1. a Ge dangling bond (backed by three Ge) near the interface of GeO2 on Ge(111), 0.8 Å into the Ge from interface 2: HSE06 hybrid DFT (remark: one site in one model; this method failed its lab check on Si and SiC) vertical level above valence band of Ge (charge 0 to -1) 0.63 eV, relaxation energy after the vertical transition (charge 0 to -1) 0.47 eV, vertical level above valence band of Ge (charge -1 to 0) -0.26 eV, relaxation energy after the vertical transition (charge -1 to 0) 0.42 eV, mass-weighted displacement ΔQ between the charge states (0/-1) 5.2 amu^½ Å